Relaxed structures from a DFT study of Rh on Si's site at the perfect screw dislocation in Si (Fd-3m)

They can include metastable forms and reference structures, such as a clean host or a free molecule. Learned potentials proposed many of the starting structures, and made any amorphous part.

The defect in the dipole's cell (RhSi575), relaxed in r2SCAN:
576
Lattice="20.3435 -18.8596 1.9249 19.8426 18.8596 -1.9245 0 0 15.3992" pbc="T T T"
Si 28.892 9.808 -0.953
Si 13.276 8.986 -0.714
Si 26.659 9.06 -0.736
Si 13.275 6.625 -0.638
Si 15.5 9.779 -0.561
Si 24.411 13.008 -0.575
Si 17.764 5.879 -0.465
Si 24.446 5.916 -0.532
Si 19.984 6.682 -0.452
Si 19.973 9.04 -0.497
Si 22.196 9.843 -0.536
Si 15.496 12.138 -0.532
Si 22.187 12.203 -0.486
Si 17.716 12.936 -0.451
Si 17.794 3.523 -0.321
Si 17.695 15.293 -0.32
Si 19.907 16.105 -0.293
Si 13.571 -0.452 0.048
Si 15.736 0.365 -0.03
Si 39.049 0.385 0.009
Si 19.843 18.457 -0.043
Si 5.592 0.441 0.082
Si 24.654 -3.504 0.39
Si 13.503 -2.812 0.36
Si 28.8 0.54 0.391
Si 5.484 2.786 0.359
Si 34.529 3.48 0.4
Si 26.875 -2.696 0.526
Si 32.319 2.662 0.537
Si 11.318 -3.703 0.645
Si 7.716 3.51 0.607
Si 11.306 -6.023 0.721
Si 7.709 5.885 0.7
Si 29.148 -6.661 0.826
Si 30.015 6.667 0.855
Si 30.022 9.026 0.927
Si 9.054 -6.691 1.045
Si 9.924 6.655 1.044
Si 9.925 9.019 0.959
Si 31.36 -5.877 1.156
Si 31.35 -3.498 1.219
Si 27.762 6.007 1.181
Si 12.159 9.768 1.175
Si 25.549 9.844 1.237
Si 12.204 2.68 1.347
Si 27.751 3.691 1.258
Si 14.408 5.852 1.334
Si 25.544 12.21 1.299
Si 6.76 -2.665 1.38
Si 16.632 6.648 1.435
Si 23.329 6.702 1.404
Si 16.623 9.006 1.382
Si 23.32 9.061 1.371
Si 18.845 9.807 1.428
Si 14.377 12.915 1.385
Si 4.541 -3.488 1.501
Si 33.582 -2.792 1.524
Si 25.572 2.792 1.54
Si 14.425 3.491 1.488
Si 21.108 5.902 1.48
Si 18.834 12.164 1.47
Si 21.053 12.967 1.463
Si 10.285 -0.549 1.605
Si 18.92 2.737 1.637
Si 21.133 3.544 1.615
Si 21.023 15.322 1.605
Si 23.343 -0.38 1.925
Si 33.513 -0.448 1.857
Si 2.191 0.415 1.908
Si 12.406 0.355 1.883
Si 18.994 0.385 1.903
Si 25.507 0.432 1.856
Si 35.723 0.36 1.93
Si 16.785 -0.429 1.953
Si 6.67 -0.34 2.03
Si 19.152 -16.122 2.184
Si 21.364 -15.307 2.203
Si 21.283 -3.538 2.206
Si 16.832 -2.783 2.185
Si 23.494 -2.724 2.25
Si 21.345 -12.951 2.334
Si 19.09 -6.698 2.339
Si 21.308 -5.893 2.347
Si 14.62 -3.588 2.29
Si 35.661 2.706 2.274
Si 4.357 3.574 2.285
Si 16.884 -12.217 2.378
Si 23.564 -12.148 2.408
Si 16.877 -9.859 2.428
Si 23.565 -9.789 2.439
Si 19.097 -9.055 2.383
Si 14.631 -5.945 2.422
Si 14.663 -13.02 2.473
Si 25.792 -6.626 2.507
Si 10.154 -2.774 2.513
Si 12.414 -9.094 2.627
Si 25.785 -8.982 2.574
Si 12.416 -6.744 2.632
Si 28.044 -3.489 2.565
Si 31.158 3.487 2.572
Si 28.028 -5.857 2.691
Si 8.811 2.867 2.654
Si 31.153 5.85 2.708
Si 8.707 0.561 2.932
Si 28.782 0.582 2.865
Si 28.894 9.828 2.906
Si 7.934 -5.87 3.037
Si 11.058 5.85 3.037
Si 32.505 -6.74 3.08
Si 28.907 2.888 3.105
Si 13.276 8.998 3.15
Si 26.661 9.078 3.147
Si 7.945 -3.499 3.155
Si 30.257 -2.759 3.175
Si 11.06 3.483 3.181
Si 13.282 6.636 3.222
Si 26.661 6.724 3.162
Si 24.441 5.931 3.331
Si 15.502 9.782 3.292
Si 22.194 9.834 3.312
Si 15.493 12.14 3.324
Si 24.409 12.995 3.265
Si 34.71 -3.589 3.439
Si 17.759 5.871 3.384
Si 19.981 6.675 3.396
Si 19.971 9.033 3.351
Si 22.186 12.193 3.361
Si 17.713 12.941 3.404
Si 36.923 -2.785 3.548
Si 3.39 -2.72 3.484
Si 15.567 2.704 3.472
Si 17.785 3.513 3.526
Si 24.458 3.575 3.461
Si 17.688 15.298 3.541
Si 22.248 2.768 3.565
Si 19.899 16.107 3.565
Si 26.759 -0.334 3.743
Si 3.232 -0.379 3.826
Si 36.887 -0.432 3.802
Si 15.613 0.359 3.832
Si 22.29 0.417 3.835
Si 39.087 0.384 3.846
Si 19.82 18.456 3.847
Si 13.386 -0.456 3.932
Si 20.103 -0.4 3.86
Si 5.399 0.435 3.902
Si 32.509 0.358 3.879
Si 22.491 -16.094 4.103
Si 18.032 -15.344 4.145
Si 17.952 -3.567 4.125
Si 20.162 -2.754 4.101
Si 30.389 -0.549 4.123
Si 24.639 -3.487 4.234
Si 13.491 -2.802 4.21
Si 5.468 2.794 4.211
Si 18.009 -12.986 4.282
Si 24.685 -12.932 4.335
Si 20.227 -12.179 4.27
Si 20.221 -9.821 4.31
Si 22.443 -9.017 4.35
Si 15.755 -6.725 4.335
Si 22.438 -6.657 4.296
Si 17.973 -5.923 4.258
Si 26.857 -2.667 4.348
Si 34.522 3.486 4.259
Si 13.54 -12.241 4.443
Si 15.757 -9.083 4.369
Si 24.66 -5.85 4.389
Si 32.302 2.682 4.405
Si 26.908 -12.15 4.504
Si 13.539 -9.888 4.507
Si 26.909 -9.795 4.514
Si 11.259 -3.526 4.46
Si 7.654 3.684 4.494
Si 11.267 -5.902 4.558
Si 7.667 6.003 4.566
Si 29.146 -6.685 4.677
Si 30.021 6.653 4.698
Si 29.138 -9.043 4.756
Si 9.927 9.024 4.811
Si 30.02 9.016 4.772
Si 9.05 -6.668 4.905
Si 9.919 6.666 4.889
Si 31.398 -6.02 4.992
Si 31.412 -3.7 5.039
Si 27.8 5.898 5.041
Si 27.81 3.531 5.135
Si 12.157 9.774 5.051
Si 25.533 9.87 5.095
Si 6.771 -2.698 5.2
Si 12.214 2.65 5.226
Si 14.408 5.838 5.189
Si 16.625 9.002 5.232
Si 23.314 9.064 5.226
Si 25.53 12.224 5.157
Si 14.375 12.916 5.246
Si 4.549 -3.506 5.338
Si 14.433 3.473 5.345
Si 21.101 5.906 5.333
Si 16.632 6.642 5.287
Si 23.32 6.706 5.262
Si 18.849 9.805 5.277
Si 18.841 12.164 5.318
Si 21.062 12.97 5.31
Si 33.594 -2.813 5.369
Si 25.584 2.786 5.387
Si 8.688 0.532 5.454
Si 18.913 2.738 5.487
Si 21.126 3.55 5.469
Si 21.037 15.328 5.45
Si 33.656 -0.457 5.718
Si 6.568 -0.373 5.734
Si 18.983 0.386 5.741
Si 25.674 0.44 5.679
Si 16.789 -0.43 5.763
Si 23.457 -0.372 5.766
Si 2.186 0.412 5.815
Si 35.821 0.355 5.78
Si 12.302 0.324 5.878
Si 19.165 -16.125 6.032
Si 16.828 -2.782 6.028
Si 21.375 -15.315 6.051
Si 14.617 -3.592 6.137
Si 21.287 -3.529 6.058
Si 23.5 -2.717 6.104
Si 35.673 2.697 6.117
Si 4.353 3.572 6.143
Si 21.352 -12.958 6.184
Si 16.883 -12.213 6.231
Si 19.099 -9.05 6.236
Si 19.093 -6.693 6.192
Si 21.312 -5.886 6.199
Si 14.663 -13.016 6.332
Si 23.57 -12.156 6.258
Si 16.878 -9.855 6.28
Si 23.564 -9.8 6.288
Si 25.784 -6.656 6.349
Si 14.632 -5.948 6.264
Si 25.79 -9.018 6.417
Si 12.409 -6.732 6.436
Si 28.003 -3.507 6.38
Si 8.819 2.756 6.362
Si 31.13 3.476 6.444
Si 12.408 -9.09 6.451
Si 28.007 -5.872 6.531
Si 10.163 -2.883 6.506
Si 30.367 -0.593 6.613
Si 31.138 5.845 6.562
Si 10.267 -0.577 6.781
Si 28.893 9.813 6.751
Si 7.918 -5.864 6.897
Si 30.255 -2.899 6.874
Si 11.041 5.849 6.881
Si 32.5 -6.734 6.978
Si 7.915 -3.498 7.035
Si 11.028 3.48 7.003
Si 26.661 6.719 6.975
Si 13.279 8.978 7.002
Si 26.659 9.069 6.976
Si 28.919 2.752 7.056
Si 13.276 6.619 7.07
Si 15.501 9.777 7.142
Si 24.412 13.008 7.128
Si 17.765 5.879 7.237
Si 24.446 5.921 7.176
Si 19.974 9.04 7.205
Si 22.196 9.843 7.166
Si 15.498 12.136 7.174
Si 22.188 12.203 7.215
Si 34.698 -3.588 7.303
Si 3.412 -2.721 7.325
Si 15.583 2.709 7.333
Si 24.466 3.564 7.313
Si 19.984 6.682 7.251
Si 17.718 12.935 7.251
Si 36.908 -2.784 7.411
Si 22.252 2.765 7.41
Si 17.795 3.523 7.382
Si 17.696 15.291 7.384
Si 19.907 16.105 7.407
Si 32.378 0.295 7.591
Si 3.368 -0.377 7.684
Si 20.104 -0.399 7.699
Si 26.676 -0.375 7.705
Si 36.832 -0.437 7.714
Si 15.737 0.366 7.674
Si 22.319 0.413 7.662
Si 39.031 0.38 7.725
Si 19.841 18.457 7.662
Si 13.572 -0.451 7.75
Si 5.593 0.441 7.783
Si 28.803 0.522 7.921
Si 22.483 -16.093 7.967
Si 18.038 -15.343 7.99
Si 17.948 -3.561 7.974
Si 20.161 -2.751 7.952
Si 18.012 -12.987 8.13
Si 20.229 -12.181 8.116
Si 22.436 -6.665 8.146
Si 17.967 -5.919 8.109
Si 24.636 -3.509 8.078
Si 13.505 -2.811 8.062
Si 5.484 2.786 8.06
Si 34.518 3.459 8.097
Si 24.685 -12.932 8.196
Si 20.221 -9.825 8.158
Si 15.752 -9.082 8.22
Si 22.441 -9.022 8.198
Si 15.748 -6.724 8.187
Si 24.657 -5.866 8.234
Si 26.851 -2.707 8.211
Si 32.303 2.631 8.223
Si 13.526 -12.233 8.295
Si 11.319 -3.701 8.346
Si 7.716 3.512 8.308
Si 26.901 -12.132 8.402
Si 13.525 -9.868 8.355
Si 26.904 -9.783 8.391
Si 11.307 -6.021 8.422
Si 7.709 5.887 8.401
Si 29.137 -6.679 8.522
Si 29.139 -9.039 8.607
Si 30.022 6.662 8.555
Si 30.023 9.022 8.627
Si 9.055 -6.687 8.747
Si 9.924 6.658 8.745
Si 9.923 9.023 8.662
Si 31.354 -5.918 8.852
Si 31.339 -3.554 8.903
Si 27.779 5.977 8.881
Si 12.154 9.781 8.884
Si 25.549 9.846 8.946
Si 12.204 2.681 9.048
Si 27.783 3.651 8.956
Si 14.408 5.851 9.04
Si 25.545 12.212 9.004
Si 6.762 -2.665 9.08
Si 16.631 6.648 9.136
Si 23.33 6.703 9.11
Si 16.624 9.006 9.084
Si 23.32 9.062 9.074
Si 18.846 9.807 9.128
Si 14.374 12.923 9.085
Si 4.543 -3.488 9.202
Si 33.559 -2.8 9.221
Si 25.594 2.784 9.241
Si 14.424 3.491 9.191
Si 21.109 5.902 9.183
Si 18.835 12.164 9.171
Si 21.054 12.968 9.163
Si 10.285 -0.549 9.304
Si 18.922 2.737 9.34
Si 21.136 3.545 9.321
Si 21.025 15.323 9.304
Si 33.363 -0.47 9.602
Si 23.405 -0.376 9.644
Si 35.621 0.336 9.646
Si 2.19 0.416 9.609
Si 12.405 0.356 9.584
Si 18.997 0.386 9.611
Si 25.595 0.429 9.59
Si 16.788 -0.429 9.657
Si 6.674 -0.339 9.729
Si 19.146 -16.127 9.891
Si 21.359 -15.311 9.907
Si 21.29 -3.535 9.908
Si 16.834 -2.784 9.888
Si 21.341 -12.955 10.037
Si 19.091 -6.699 10.039
Si 21.31 -5.892 10.049
Si 14.621 -3.588 9.992
Si 23.505 -2.725 9.955
Si 35.633 2.683 9.981
Si 4.359 3.576 9.986
Si 16.878 -12.225 10.078
Si 23.56 -12.152 10.109
Si 16.874 -9.865 10.128
Si 23.561 -9.794 10.139
Si 19.095 -9.058 10.084
Si 14.632 -5.945 10.123
Si 14.656 -13.034 10.171
Si 25.784 -6.635 10.204
Si 28.031 -3.509 10.222
Si 10.154 -2.773 10.213
Si 12.415 -9.095 10.328
Si 25.78 -8.988 10.273
Si 12.417 -6.745 10.334
Si 31.167 3.468 10.273
Si 28.016 -5.87 10.383
Si 29.009 0.457 10.414
Si 8.812 2.869 10.354
Si 31.157 5.834 10.405
Si 8.709 0.563 10.632
Si 28.895 9.822 10.606
Si 7.935 -5.869 10.739
Si 30.208 -2.64 10.725
Si 11.057 5.854 10.737
Si 32.496 -6.722 10.794
Si 28.946 2.781 10.777
Si 26.667 9.061 10.847
Si 7.945 -3.499 10.856
Si 11.06 3.486 10.881
Si 13.28 6.643 10.924
Si 26.674 6.699 10.862
Si 13.273 9.008 10.853
Si 24.448 5.923 11.03
Si 15.501 9.787 10.991
Si 22.193 9.836 11.012
Si 15.491 12.145 11.022
Si 24.408 12.998 10.966
Si 34.7 -3.579 11.14
Si 17.758 5.871 11.084
Si 19.979 6.676 11.096
Si 19.971 9.034 11.051
Si 22.186 12.195 11.062
Si 17.712 12.943 11.102
Si 36.915 -2.784 11.247
Si 3.392 -2.718 11.183
Si 15.566 2.701 11.172
Si 17.784 3.513 11.226
Si 24.473 3.567 11.161
Si 17.687 15.301 11.236
Si 22.26 2.763 11.266
Si 19.9 16.108 11.262
Si 3.237 -0.377 11.523
Si 26.916 -0.366 11.47
Si 36.853 -0.43 11.494
Si 15.609 0.358 11.531
Si 22.317 0.412 11.54
Si 39.064 0.382 11.539
Si 19.824 18.459 11.532
Si 13.382 -0.457 11.631
Si 20.121 -0.402 11.56
Si 5.403 0.437 11.6
Si 32.196 0.23 11.654
Si 22.491 -16.093 11.804
Si 18.01 -15.359 11.847
Si 17.957 -3.568 11.826
Si 20.17 -2.755 11.804
Si 24.653 -3.495 11.934
Si 13.49 -2.803 11.91
Si 5.471 2.797 11.911
Si 17.996 -12.999 11.984
Si 24.688 -12.928 12.035
Si 20.218 -12.187 11.971
Si 20.217 -9.827 12.01
Si 15.756 -6.728 12.035
Si 22.439 -6.661 11.997
Si 17.974 -5.925 11.959
Si 26.881 -2.698 12.043
Rh 30.126 -0.707 11.992
Si 34.473 3.44 11.959
Si 13.539 -12.251 12.142
Si 15.756 -9.088 12.069
Si 22.439 -9.021 12.05
Si 24.662 -5.855 12.09
Si 32.243 2.602 12.122
Si 26.91 -12.142 12.204
Si 13.539 -9.895 12.207
Si 26.914 -9.785 12.214
Si 11.258 -3.528 12.16
Si 7.656 3.688 12.193
Si 11.266 -5.904 12.258
Si 7.67 6.009 12.265
Si 29.148 -6.661 12.373
Si 30.025 6.637 12.396
Si 29.142 -9.024 12.455
Si 9.928 9.038 12.509
Si 30.02 9.003 12.469
Si 9.05 -6.672 12.605
Si 9.921 6.677 12.588
Si 31.377 -5.91 12.669
Si 31.374 -3.546 12.679
Si 27.817 5.845 12.731
Si 12.149 9.815 12.74
Si 27.843 3.46 12.827
Si 25.535 9.866 12.788
Si 6.771 -2.696 12.9
Si 12.214 2.651 12.924
Si 14.407 5.838 12.885
Si 16.624 9.004 12.93
Si 23.315 9.063 12.923
Si 25.531 12.222 12.854
Si 14.372 12.928 12.939
Si 4.549 -3.503 13.038
Si 14.433 3.473 13.043
Si 21.102 5.905 13.03
Si 16.631 6.643 12.985
Si 23.322 6.704 12.957
Si 18.848 9.806 12.976
Si 18.839 12.165 13.016
Si 21.061 12.971 13.009
Si 33.585 -2.783 13.066
Si 25.602 2.767 13.083
Si 21.036 15.33 13.148
Si 8.688 0.533 13.153
Si 18.914 2.737 13.183
Si 21.127 3.548 13.163
Si 6.569 -0.371 13.433
Si 33.606 -0.424 13.406
Si 18.979 0.384 13.43
Si 25.74 0.422 13.367
Si 16.786 -0.433 13.457
Si 23.5 -0.378 13.462
Si 2.189 0.415 13.507
Si 35.789 0.362 13.466
Si 12.3 0.325 13.577
Si 19.158 -16.126 13.73
Si 21.37 -15.315 13.75
Si 16.827 -2.785 13.726
Si 14.616 -3.594 13.835
Si 21.298 -3.531 13.761
Si 23.518 -2.722 13.807
Si 35.665 2.701 13.813
Si 4.355 3.575 13.841
Si 21.351 -12.958 13.883
Si 16.865 -12.232 13.932
Si 19.092 -9.058 13.936
Si 19.092 -6.698 13.893
Si 21.313 -5.889 13.9
Si 14.641 -13.049 14.032
Si 23.571 -12.153 13.957
Si 16.87 -9.868 13.98
Si 23.568 -9.795 13.988
Si 14.63 -5.951 13.963
Si 12.407 -9.096 14.149
Si 25.795 -9.008 14.118
Si 12.407 -6.736 14.135
Si 25.795 -6.645 14.052
Si 28.032 -3.482 14.089
Si 8.82 2.758 14.06
Si 28.02 -5.851 14.236
Si 10.162 -2.883 14.205
Si 31.114 3.463 14.154
Si 31.133 5.834 14.27
Si 30.397 -0.431 14.44
Si 10.266 -0.577 14.481
Si 7.918 -5.865 14.596
Si 30.264 -2.768 14.575
Si 11.041 5.851 14.577
Si 32.483 -6.677 14.655
Si 7.914 -3.498 14.734
Si 11.029 3.482 14.701
Si 26.664 6.708 14.654
Si 28.913 2.738 14.809
Si 34.695 -3.578 14.988
Si 3.411 -2.72 15.024
Si 15.583 2.708 15.029
Si 24.465 3.559 14.998
Si 36.909 -2.78 15.104
Si 22.25 2.762 15.102
Si 32.425 0.336 15.349
Si 22.307 0.408 15.333
Si 3.366 -0.376 15.38
Si 20.095 -0.402 15.383
Si 26.692 -0.368 15.432
Si 36.856 -0.429 15.378
Si 20.159 -2.754 15.647
Si 22.486 -16.091 15.663
Si 18.031 -15.342 15.687
Si 17.946 -3.563 15.671
Si 18.01 -12.987 15.828
Si 20.228 -12.18 15.814
Si 22.44 -6.663 15.846
Si 17.965 -5.922 15.807
Si 24.689 -12.928 15.894
Si 20.222 -9.824 15.857
Si 15.749 -9.086 15.919
Si 22.443 -9.02 15.897
Si 15.746 -6.726 15.885
Si 24.662 -5.862 15.937
Si 13.519 -12.241 15.995
Si 26.904 -12.126 16.102
Si 13.522 -9.874 16.053
Si 26.91 -9.775 16.091
Si 29.145 -9.026 16.309
